DFT results

AgAl2SbTe2 in #119 / an optimally tuned hybrid with spin-orbit coupling / computed band gap E_g: 1.48 eV
ZnGaNbWMoO8 in #9 / DFT (r2SCAN) / mean atomic volume: 11.0 A^3/atom
MgTiNi2Bi2 in #160 / DFT (r2SCAN) / enthalpy of formation: -0.31 eV/atom
La3BeTiS7 in P63 / r2SCANh / computed band gap E_g: 1.21 eV
CuAlSi in #194 / DFT (r2SCAN) / net magnetic moment μ: 0.00 μB per atom
NdSbSe in #62 / r2SCAN+rVV10 (remark: without LO-TO splitting) / highest-frequency Γ mode without LO–TO splitting: 201 1/cm
AlGe2P in R3m / DFT (r2SCAN) / modulus of rigidity (G): 53 GPa / elastic modulus: 130 GPa
TaNb2O6 in #136 / DFT (r2SCAN) / bulk modulus: 243 GPa